{"formula": "GeS (germanium monosulfide)", "case": "free-standing 2D crystal, uniaxially strained by -1.5% along a shortest lattice vector", "xc": "PBE", "lowest Γ-point phonon frequency excluding acoustic modes (imaginary reported as negative) [1/cm]": 90.51}
{"formula": "Ba2ZrS4", "sg": "I4/mmm", "case": "-1% biaxial strain in the (001) plane", "xc": "PBEsol", "lowest Γ-point phonon frequency excluding acoustic modes (imaginary reported as negative) [1/cm]": -46.08}